Relaxed structures from a DFT study of a free-standing 0.87 nm thick (111) film of TiSi2 (Fddd); with a the shortest axis and c the longest, 14 atomic layers, both faces Si-terminated and cut 0.28 Å above the next Si layer, with 4.4 O atoms/nm² adsorbed in an ordered layer on the top face

They can include metastable forms, forms that only their symmetry keeps from distorting, and reference structures, such as a clean host or a free molecule. Many lattices were held, and may come from another functional.

A film (1 O, 10 Si and 4 Ti atoms), relaxed in PBEsol:
15
Lattice="4.7607 0 0 1.2005 4.7371 0 0 0 22.7" pbc="T T F"
Si 0.939 1.793 7.566
Si 2.428 4.172 7.827
Si 3.546 1.448 8.695
Ti 4.779 3.682 9.039
Ti 1.227 0.869 10.05
Si 2.437 3.083 10.215
Si 3.612 0.339 11.181
Si 4.772 2.582 11.481
Si 2.498 4.333 12.415
Ti 2.343 1.887 12.793
Si 4.651 1.175 13.569
Ti 4.855 3.748 13.773
O 0.997 1.9 14.678
Si 2.558 3.764 14.928
Si 2.556 1.229 15.415

A film (1 O, 10 Si and 4 Ti atoms), relaxed in PBEsol:
15
Lattice="4.7607 0 0 1.2005 4.7371 0 0 0 22.7" pbc="T T F"
Si 0.741 1.762 7.531
Si 2.299 4.159 7.848
Si 3.435 1.478 8.787
Ti 4.675 3.696 9.014
Ti 1.133 0.904 10.05
Si 2.331 3.123 10.251
Si 3.53 0.295 11.204
Si 4.61 2.543 11.497
Si 2.292 4.398 12.454
Ti 2.229 1.889 12.662
Si 4.672 1.359 13.841
Ti 4.753 3.847 13.78
Si 2.566 3.245 14.929
Si 2.578 0.956 15.167
O 1.167 3.928 15.417

A film (1 O, 10 Si and 4 Ti atoms), relaxed in PBEsol:
15
Lattice="4.7607 0 0 1.2005 4.7371 0 0 0 22.7" pbc="T T F"
Si 0.754 1.758 7.49
Si 2.316 4.141 7.82
Si 3.456 1.514 8.773
Ti 4.698 3.715 8.987
Ti 1.152 0.905 9.992
Si 2.319 3.142 10.265
Si 3.538 0.318 11.181
Si 4.666 2.529 11.437
Si 2.33 4.431 12.489
Ti 2.283 1.93 12.752
Ti 4.729 3.846 13.536
Si 4.712 1.359 13.925
Si 2.55 0.673 15.242
Si 3.135 2.962 15.257
O 2.753 4.359 16.185

A film (1 O, 10 Si and 4 Ti atoms), relaxed in PBEsol:
15
Lattice="4.7607 0 0 1.2005 4.7371 0 0 0 22.7" pbc="T T F"
Si 0.815 1.759 7.499
Si 2.368 4.151 7.813
Si 3.531 1.472 8.777
Ti 4.756 3.692 9.004
Ti 1.209 0.901 10.019
Si 2.405 3.111 10.203
Si 3.611 0.284 11.188
Si 4.708 2.549 11.514
Si 2.428 4.38 12.346
Ti 2.355 1.901 12.664
Si 4.911 1.26 13.827
Ti 4.62 3.863 13.785
Si 2.197 3.599 14.757
Si 2.935 1.391 15.248
O 4.625 2.086 15.308

A film (1 O, 10 Si and 4 Ti atoms), relaxed in PBEsol:
15
Lattice="4.7607 0 0 1.2005 4.7371 0 0 0 22.7" pbc="T T F"
Si 0.877 1.792 7.499
Si 2.388 4.158 7.82
Si 3.562 1.526 8.736
Ti 4.799 3.741 8.985
Ti 1.258 0.931 9.99
Si 2.449 3.16 10.243
Si 3.671 0.351 11.157
Si 4.801 2.571 11.467
Si 2.364 4.469 12.395
Ti 2.449 1.938 12.728
Ti 4.733 3.918 13.593
Si 4.903 1.382 14.094
Si 2.161 3.19 15.013
Si 2.415 0.817 15.156
O 5.139 2.849 15.234

A film (1 O, 10 Si and 4 Ti atoms), relaxed in PBEsol:
15
Lattice="4.7607 0 0 1.2005 4.7371 0 0 0 22.7" pbc="T T F"
Si 0.808 1.771 7.512
Si 2.367 4.153 7.82
Si 3.507 1.501 8.772
Ti 4.746 3.719 8.995
Ti 1.197 0.917 10.003
Si 2.387 3.142 10.231
Si 3.591 0.326 11.196
Si 4.734 2.547 11.486
Si 2.334 4.486 12.394
Ti 2.358 1.973 12.771
Ti 4.75 3.86 13.63
Si 4.755 1.333 13.942
Si 2.369 3.36 14.959
Si 2.296 0.809 15.074
O 2.399 2.105 16.152

A film (1 O, 10 Si and 4 Ti atoms), relaxed in r2SCAN:
15
Lattice="4.7607 0 0 1.2005 4.7371 0 0 0 22.7" pbc="T T F"
Si 0.701 1.718 7.468
Si 2.393 4.171 7.783
Si 3.506 1.515 8.813
Ti 4.759 3.729 8.968
Ti 1.198 0.931 9.99
Si 2.387 3.159 10.201
Si 3.603 0.327 11.196
Si 4.737 2.548 11.485
Si 2.328 4.495 12.385
Ti 2.373 1.978 12.793
Ti 4.757 3.862 13.63
Si 4.783 1.323 13.954
Si 2.405 3.35 14.998
Si 2.254 0.803 15.104
O 2.412 2.094 16.168
